With r2SCAN+rVV10, we obtain for H2 adsorbed on bare (100) face of TiN (lateral cell area: 1.16 nm²) (remark: not checked against measurements) a molecular adsorption energy (negative if bound) of -0.18 eV. With ωB97M-V//r2SCAN+rVV10, we obtain for Mo(CO)6 adsorbed on a full inhibitor layer of acetic acid (bound by AcOH + OH* → C2H3O2* + H2O; 3.4 per nm²) on amorphous SiO2 with 4.1 OH per nm² (1.45 nm² cell) (remark: not checked against measurements; one patch of a glass that a learned potential made; the slab has a lower form) a molecular adsorption energy (negative if bound) of -0.75 eV.